Sc₂Ni₂SnS (R3m, No. 160), +1% biaxial strain in the (0001) plane by PBEsol => theoretical band gap E_g 0.00 eV
Ti₄Ta₂CN (P3̄m1, No. 164) by PBEsol+SOC => theoretical band gap E_g 0.00 eV
In₅GaAs₂P₄ (P1, No. 1) by PBE+D3 => conduction-band effective mass 0.04 m₀
Zn5S3SeTe (Imm2) by LDA => atomic volume 20.9 Å3/atom
Gd₃Rh₃Zn₈ (Immm, No. 71) by PBE+U => net magnetization 1.56 μB per atom
MgZnO₂ (Cm, No. 8), P3m1 order by r2SCAN (remark: doubtful: it includes the strain energy of another functional's geometry) => energy relative to the ordered Pm structure -1.376 meV per atom
SnSi₅C₆ (Pm, No. 6), -1.5% biaxial strain in the (001) plane by PET-MAD-S 1.6 (machine-learned potential) => atomic volume 11.0 Å3/atom
Al₄Se₃S (P3m1, No. 156), +1.6% biaxial strain in the (0001) plane, other dimensions held by PBE+D3(BJ) => mean distance to the closest neighbouring atom 2.435 Å, distance from selenium to the closest atom in its first coordination shell 2.457 Å, first-shell Se bond distance (max.) 2.457 Å